formula; symmetry; system; functional; remark; result
trigonal TaNbN2 (tantalum niobium nitride); No. 164; neutral V_Nb, 36-atom cell, chemical potentials of the pure elements; GGA-PBEsol; -; defect formation energy 3.2 eV
tetragonal La4PdNi intermetallic; No. 124; (1 0 1) surface plane, 7.1-Å-thick slab; WC; doubtful: it includes the strain energy of another functional's geometry; surface energy 1.0 J/m^2